{"formula": "MnCrO₄", "sg": "#65", "case": "element: Cr", "xc": "PBEsol+U+V (U and V by linear response)", "E_g (PBEsol+U+V) [eV]": 0.37}